DFT results

DFT-PBEsol gives Pb₃SnPt₄Ti₄ (space group P4̄3m, No. 215) a direction-averaged hole mass mh (harmonic mean) of 0.652 m₀, an isotropic shear modulus μ (Hill approximation) of 49.61 GPa, a Hill-averaged Young's modulus of 133.2 GPa, a maximum phonon frequency at Γ (simulation cell) of 243.4 cm⁻¹, an E_mix (ref. TiPtSn and TiPtPb, both F4̄3m) of -0.666 meV/atom and a Poisson's ratio (Voigt–Reuss–Hill average) of 0.342.